Calculated properties

With GGA-PBEsol, we obtain for ErYSe2 (P4/mmm) a ρ(300 K) of 29 μΩ-cm. Calculations on KCo2Al8Si (Cmmm) with r²SCAN yield a ρ(300 K) of 12 μΩ-cm. With r²SCAN, we obtain for Sc6GeSe5 (C2/m) a ρ(300 K) of 30 μΩ-cm. With GGA-PBEsol, we obtain for ZrNbC2 (P4/nmm) a ρ(300 K) of 32 μΩ-cm. In the lab, Zr0.5Nb0.5C (alloy, Fm-3m) shows a resistivity of 68 μΩ cm (before irradiation). Calculations on Ca2PtInGaAs3 (P3m1) with GGA-PBEsol yield a ρ(300 K) of 179 μΩ-cm. With GGA-PBEsol, we obtain for Ti3GeN (Cmcm) a ρ(300 K) of 25 μΩ-cm. Calculations on Mg2HfIr2Cu (P4/mmm) with r²SCAN yield a ρ(300 K) of 10 μΩ-cm. With r²SCAN, we obtain for KNa2Au2 (P42/mnm) a ρ(300 K) of 20 μΩ-cm.